We ran DFT (r2SCAN) on B on Ga's site next to Mn on Ga's site in wurtzite GaN (space group P63mc) (charge +2, Cs symmetry, local vibrational mode: the 6th highest of 8 found about its light atoms, in a phonon gap) and found that its fractional contribution of the defect's boron atom to the kinetic energy of the mode is 0.26, its kinetic energy distribution (KED) fraction for the most strongly contributing of 3 N atoms located 1.53 Å from the defect B is 0.22, its fraction of the mode's kinetic energy on an N atom 1.53 Å from the defect's B (2nd largest fraction among 3 such atoms) is 0.16, its proportion of the vibrational mode's kinetic energy carried by an N neighbour 1.53 Å away from the B of the defect (3rd greatest share of 3 such neighbours) is 0.15 and its inclination to the c axis of the motion of the boron atom in the defect is 33 degrees.